Computed values

compound; symmetry; system; theory; remark; result
(100) CaLa₂Se₄ surface; I4̄2d; terminated by half a plane of Se over 2 Ca, from the bulk band edges; HSE; -; ionization potential (IP) 5.2 eV
CaZn(CO₃)₂; R3̄; lithium substitutional on zinc (Li_Zn); r2SCAN with HSE06 band edges; further charges may be stable; "zero-phonon line (ZPL) for electron capture at q = 0 4.73 eV; Franck–Condon shift for electron capture at charge 0 1.28 eV; average phonon energy for electron capture in charge state 0 85 meV; lower bound on the HR factor for electron capture at charge 0 15.0; classical ΔEb for nonradiative electron capture at charge 0 2.33 eV; PL peak position for radiative electron capture by the 0 charge state 3.45 eV"
(101) LiBeAs surface; P4/nmm; terminated by Li over Be; r²SCAN; -; surface formation energy 0.5 J m⁻²
(1110) Mg₂Cd₃Se₅ surface; I4̄m2; terminated by Mg₂Cd₃Se₅ over Mg₂Cd₃Se₅; r2SCAN+rVV10; -; "change in distance of the outermost Se atoms from the slab midplane on relaxation 0.17 Å; change in distance of the outermost Cd atoms from the slab midplane on relaxation -0.49 Å; change in distance of the outermost Mg atoms from the slab midplane on relaxation -0.46 Å"